A native oxygen interstitial neighboring hydrogen at an interstitial site in bixbyite indium sesquioxide (charge +1, C1 symmetry, local vibrational mode: the highest of 4, mainly a stretch of O-H) was studied in HSE06 at r²SCAN's lattice (remark: rough, as the stretch pulls hard on its neighbours), where its harmonic wavenumber (80-site cell, one k-point) equals 2764 cm-1. Substitutional boron neighboring substitutional gold in elemental silicon (charge 0, Cs but nearly C3v symmetry) was studied in DFT-r2SCAN (remark: the ground state's spin is unsure; another spin is lower in r2SCAN), where its mean distance from B to 3 Si neighbours (for the defect's B, 64-site cell, one k-point) equals 2.055 Å and its net spin moment equals 2 μB. an O vacancy with added 2 H near the interface of SiO2 on the polar faces of 4H-SiC (0.9 Å into the amorphous SiO2 from interface 1, the Si face, (0001), of 4H-SiC against SiO2) was studied in DFT-HSE06 (remark: one site in one model; the passivant doesn't stay bonded at the defect), where its net spin moment (charge state +2) equals 0.00 μB. gaseous P(OEt)2 (name: diethoxophosphorus) was studied in ωB97M-V//ωB97X-D3(BJ), where its change in the cation's energy on relaxing from the neutral's geometry equals -1.14 eV and its change in the anion's energy on relaxing from the neutral's geometry equals -0.31 eV. Within ωB97M-V//ωB97X-D3(BJ), gaseous c-C4F8 (name: octafluorocyclobutane) (remark: probably too low, as the hole spreads too widely) is found to have a vertical ionization energy of 12.00 eV. Within r²SCAN ΔSCF, In-Ga-Zn oxide (amorphous, 2:2:1 metal atomic ratio) (defect-free, quenched sample 6) (remark: such values missed their lab check; a learned potential made the glass) is found to have a change in the mean binding-energy difference O 1s less In 3d (relative to crystalline In2O3) of 0.12 eV, a change in the mean binding-energy difference O 1s less Ga 2p (relative to crystalline β-Ga2O3) of -0.29 eV and a change in the mean binding-energy difference O 1s less Zn 2p (relative to crystalline ZnO) of -0.34 eV. the gas-phase reaction YCl3 → YCl2 + Cl was studied in ωB97M-V//PBE0-D3(BJ) (remark: not checked against measurements), where its bond dissociation enthalpy at 298 K equals 520.6 kJ/mol, its Gibbs energy of reaction at 298 K and 1 bar equals 481 kJ/mol, its Gibbs energy of reaction at 500 K and 1 bar equals 452 kJ/mol and its Gibbs energy of reaction at 700 K and 1 bar equals 423 kJ/mol. the gas-phase reaction Zn(NHtBu)2 → Zn(NH2)(NHtBu) + Me2C=CH2 was studied in r²SCAN-D4//PBE0-D3(BJ) (remark: not checked against measurements), where its reaction enthalpy at 298 K equals 63.1 kJ/mol.